{"formula": "a free-standing (100) film of 6 cation layers cut from polar orthorhombic (Pca21) ZrO2", "case": "polar axis c, 1×2 cell, bare, doped with 1 Hf for Zr per 51 Å² cell, dopants in the second cation layer", "xc": "one-shot HSE06 on r2SCAN+rVV10 orbitals and geometries", "remark": "the same calculation in r2SCAN+rVV10 missed its lab check; the doped film is only metastable; the doped film is only metastable with the dopants in the middle", "segregation energy from the film's middle (negative if favorable) [eV per Hf]": 0.011}